Simulation summary

rhombohedral perovskite BaCeO3 by r2SCAN meta-GGA → mean Bader basin volume (Ba) 24.4 Å³, mean Bader basin volume (Ce) 15.4 Å³, mean Bader basin volume (O) 15.3 Å³
orthorhombic NiTaTe2 [Pmna] by r2SCAN+rVV10 → colour CIELAB (L*) 71, colour CIELAB (a*) -2, colour CIELAB (b*) 2, colour CIELAB (C*) 3